First-principles data

Compound & Case & Method & Remark & Result \\
\hline
the gas-phase silylation Ir(EtCp)(CO)2 + SiH4 → Ir(SiH3)(CO)2 + EtCpH & EtCpH: 1-ethylcyclopentadiene & transition-state theory with Eckart tunneling on r²SCAN-D4//ωB97X-D3(BJ) & not checked against measurements & log10 of the rate constant in cm³ molecule⁻¹ s⁻¹ (100 °C, high-pressure limit) -29.5; log10 of the rate constant in cm³ molecule⁻¹ s⁻¹ (200 °C, high-pressure limit) -26.2; log10 of the rate constant in cm³ molecule⁻¹ s⁻¹ (300 °C, high-pressure limit) -24.0; log10 of the rate constant in cm³ molecule⁻¹ s⁻¹ (400 °C, high-pressure limit) -22.4 \\
gaseous SiMe(OSiH3) & name: methyl(siloxo)silicon & binary-encounter-Bethe (BEB) theory on G0W0 levels//ωB97X-D3(BJ) & not checked against measurements & electron energy at the peak of the ionization cross section 68 eV \\
non-crystalline In–Ga–Zn oxide with [In]:[Ga]:[Zn] = 10:1:1 & O atom (bonded to 3 In; 2.61 Å from the defect) at an O vacancy (charge 0; the missing O was bonded to 4 In; nearest metals In at 1.5 Å, In at 1.9 Å, In at 2.4 Å, In at 2.6 Å and In at 3.7 Å) & HSE06 on r²SCAN geometries & such values missed their lab check; a learned potential made the glass; includes a lasting rearrangement of the glass & quadrupole coupling C_Q of ¹⁷O 4.66 MHz \\
a single Au adatom on Ir(111) under 1.5% of biaxial tension & - & r²SCAN+rVV10 & not checked against measurements; the program warned about an electronic state & hopping diffusion barrier in the easiest direction 0.184 eV \\
luzonite Ga0.75Al0.25As & Pd atom occupying an Al lattice site (PdAl), ordered alloy & r²SCAN with HSE06 band edges & unreliable, as a larger cell changes the relaxation energy greatly & relaxation energy (electron capture at charge 0) 0.16 eV; mean phonon energy (electron capture at charge 0) 20 meV \\
pristine monoclinic ZrO2(-111) & surface O atom (bonded to 2 Zr, and to Ti of the adsorbate; level with the adsorbate-free surface's top heavy atom; one of 2 alike) beside reacted TiI4 (split into I3Ti (on O and Zr) and I (on Zr)), coverage = 0.75/nm2 & r²SCAN on r²SCAN+rVV10 geometries & other products may be lower & Bader charge of O (ground state) -1.26 e; Bader charge of O (with the core hole, counting its charge) -0.81 e; range of the initial-state O 1s shifts over the like atoms (highest less lowest) 0.31 eV \\
Ni(CH2CHCH2)2* → Ni(CH2CHCH2)(CH2CHCH)* + H* on Ni-precovered Ni/Si-terminated NiSi(111) (7.8 Ni/nm²) & surface cell area 1.16 nm² & harmonic transition-state theory on r²SCAN+rVV10//rev-vdW-DF2 & the same calculation in rev-vdW-DF2 missed its lab check on clean surfaces' barriers; the barrier may be far too high, as the path may not begin at the reactant's lowest pose; a lower path, on which other bonds change too, may exist; may be too fast, as any rise to the separated fragments isn't counted & log10 of the reaction probability per collision from the gas (300 °C) 0.0 \\
Ga-Zn-O in the amorphous phase (Ga:Zn at. ratio 1:5) & Zn atom (bonded to 4 O; 2.57 Å from the defect) at interstitial H (charge +1; as a hydroxyl; nearest metals Zn at 2.3 Å, Zn at 2.5 Å, Zn at 2.5 Å, Zn at 2.6 Å and Zn at 2.7 Å) & HSE06 on r²SCAN geometries & such values missed their lab check; a learned potential made the glass & quadrupole coupling C_Q of ⁶⁷Zn -20.4 MHz \\